Calculated properties

At the DFT (PBEsol) level, neutral V_Ru in Hf2RuSi2 (space group C2/m, monoclinic) (30-atom cell, from the pure elements) shows a formation enthalpy of 2.2 eV.

According to r2SCAN meta-GGA, neutral Au_i in AuAg12In2Sn (space group P4mm, tetragonal) (32-atom cell) has a maximum host-atom displacement of 1.084 Å.

According to SevenNet-l3i5 (machine-learned potential), Li substituting for Pd in PdSe2 (space group Pa-3) (1 in 8) has a substitution energy of -1.3 eV.

According to PET-OMat-S+D3(BJ) (machine-learned potential), Ba4As2Se (space group Fd-3m, cubic) has a compression modulus of 26 GPa.

According to DFT-LDA, V2MoRu3 (space group P4/mmm, tetragonal) has a density of states within about 0.2 eV of the Fermi energy of 1.031 states/eV per atom.

At the r²SCAN+SOC level, the (100) surface plane of BaRhIrSn2 (space group I-4m2, tetragonal) (8.9 Å film) shows a work function of 3.8 eV.

According to OFR2, CuInGeSe4 (space group C2) has a calculated bandgap of 0.9 eV. In the lab, CuInGeSe4 (tetragonal) shows a band gap of 1.26 eV.

According to HSE06 hybrid DFT, SnPd15Te16 (space group P-3m1, trigonal) has a density of states within about 0.4 eV of the Fermi energy of 0.441 states/eV per atom.

At the DFT (PBEsol) level, a free-standing 2D crystal of Sb2Te3 shows an E_vac − E_CBM of 4.3 eV.

At the HSE06 hybrid DFT level, the (100) surface plane of Pu2Rh2In (space group P4/mbm, tetragonal) (11.1 Å film) shows a work function of 3.1 eV.

At the HSE06 hybrid DFT level, a neutral F vacancy in RbLiPdF6 (space group P312) (27-atom cell) shows a calculated largest gap near EF of 3.430 eV, a calculated HOMO-LUMO gap of 3.430 eV, a M_tot per cell of 1 μ_B and a largest on-site spin moment of 0.595 μ_B.

According to optPBE-vdW, Pb substituting for In (site 3 of 3) in Ba2Mg3In4Al (space group P-4m2) (1 in 16) has a density of states within about 0.4 eV of the Fermi energy of 0.439 states/eV per atom.

According to HSE06 hybrid DFT, S_Te in Sc6CuTe2 (space group P-62m, hexagonal) (1 in 6) has a density of states within about 0.4 eV of the Fermi energy of 0.704 states/eV per atom.

According to r2SCAN meta-GGA, a (001) surface slab of Rb2HgGeSe4 (about 14 Å thick (on the ordered crystal's own axes), with S for the outermost Se) has a work function of 5.4 eV.

At the r2SCAN meta-GGA level, a (001) surface slab of SrIr4Ga2Ge4 (about 9 Å thick (on the ordered crystal's own axes), with Pb for the outermost Ge) shows a work function of 4.3 eV.

According to HSE06 hybrid DFT, a (110) surface slab of ordered CaSnAs0.5P0.5 (about 12 Å thick, with Sr for the outermost Ca) has a work function of 3.7 eV.

According to vdW-DF2, Cd_Ga (next to 3 As and 1 Te) in Ga5As3Te3 (space group Pmm2, orthorhombic) (1 in 15) (remark: doubtful: it includes the strain energy of another functional's geometry) has a substitution energy of 0.3 eV.

According to r²SCAN+D3(BJ)-ATM, neutral V_Pd in Ca2PdCuAl4 (space group Amm2, orthorhombic) (32-atom cell, from the pure elements) has a formation enthalpy of 2.9 eV.

At the SevenNet-0 (machine-learned potential) level, Zr3B4 (space group Immm, orthorhombic) shows a shear modulus (VRH average) of 72.71 GPa, an E_VRH of 192.1 GPa, a Voigt-Reuss-Hill Poisson ratio ν_VRH of 0.321, a longitudinal acoustic velocity (polycrystalline average) of 6.717 km s⁻¹, a polycrystalline transverse sound velocity of 3.449 km s⁻¹ and a θD from the mean sound velocity of 498.2 K.

According to DFT-LDA, neutral V_Ti (site 2 of 2) in Ti4SnTe8 (space group R-3m, rhombohedral) (26-atom cell) has a calculated HOMO-LUMO gap of 0.000 eV.

At the SOGGA level, Rh3Pt (space group I4/mmm, tetragonal) shows a density of states within about 0.4 eV of the Fermi energy of 1.516 states/eV per atom.

According to r2SCAN meta-GGA, the (010) surface plane of WCo5Pt6 (space group Cmmm, orthorhombic) (11.3 Å film) has an average nearest-neighbor distance ⟨dNN⟩ of 2.641 Å, a slab thickness d between the centres of the outermost atoms of 9.618 Å and a smallest interatomic separation of 2.622 Å.

At the DFT-LDA level, the (11-20) surface plane of Ta2NbWC2 (space group P3m1, trigonal) (9.3 Å film) shows a density of states within about 0.2 eV of the Fermi energy of 0.703 states/eV per atom.

According to PBEsol+SOC, GdOCl (space group P4/nmm) has a largest on-site spin moment of 6.739 μ_B and a maximum absolute local orbital moment of 0.016 μ_B.

At the DFT (PBEsol) level, C substituting for N in Ti4SnSiN2 (space group P-6m2) (1 in 8) shows a substitution energy of 1.6 eV.

At the r2SCAN meta-GGA level, Se substituting for Zn (site 1 of 8) in ZnS (space group P3m1) (1 in 24) shows a substitution energy of 4.1 eV.

At the HSE06 hybrid DFT level, neutral In_Cr in InCrO3 (space group R-3, rhombohedral) (40-atom cell) shows a calculated largest gap near EF of 3.357 eV, a calculated HOMO-LUMO gap of 3.357 eV, a M_tot per cell of 21 μ_B and a largest on-site spin moment of 2.883 μ_B.

At the HSE06 hybrid DFT level, Mg2Ni10As3P (space group C2) shows an enthalpy of formation of -0.3 eV per atom.

At the DFT (PBEsol) level, neutral Mg_Al in Mg4Pt5Al (space group P4/mmm, tetragonal) (40-atom cell) shows a density of states within about 0.4 eV of the Fermi energy of 0.241 states/eV per atom.

At the rVV10 level, CoSb2O3Br2 (space group P-1, triclinic) (remark: not the ground state; doubtful) shows a CBM effective mass of 3.35 m0.

According to DFT (PBEsol), the (110) surface plane of B2 YbIr (11.6 Å film) has a work function of 3.7 eV.

At the rVV10 level, W_Pu in PuOsB2 (space group Pnma, orthorhombic) (1 in 8) shows a density of states within about 0.4 eV of the Fermi energy of 1.142 states/eV per atom, a spin polarisation near the Fermi level of 69.98 %, a M_tot per cell of 29.78 μ_B and a largest on-site spin moment of 4.055 μ_B.